{"formula": "6-layer WSe₂ film with stacking AbA BcB CaC BcB CaC BcB, lettered from the bottom", "case": "stacking listed bottom to top, anions in uppercase", "xc": "rev-vdW-DF2", "remark": "not checked against measurements; sensitive to the choice of valence shells", "separation of the closest atomic planes of layers 1 and 2 (numbered bottom to top) [angstrom]": 3.184, "separation of the closest atomic planes of layers 2 and 3 (numbered bottom to top) [angstrom]": 3.183, "separation of the closest atomic planes of layers 3 and 4 (numbered bottom to top) [angstrom]": 3.184, "separation of the closest atomic planes of layers 4 and 5 (numbered bottom to top) [angstrom]": 3.183, "separation of the closest atomic planes of layers 5 and 6 (numbered bottom to top) [angstrom]": 3.182}